formula	case	theory	remark	energy barrier relative to the adsorbed reactants [eV]	TS energy relative to isolated reactants [eV]	ΔE‡_rev [eV]
clean (110) surface of AlAs	reaction NH3(g) → NH2* + H* (dissociative adsorption; NH2 goes to the Al atom and H to the As atom) at two bonded surface atoms (bare Al and bare As), 1.36 nm² cell	rev-vdW-DF2//r2SCAN+rVV10	r2SCAN+rVV10 missed its lab check on barriers	1.78	0.17	0.48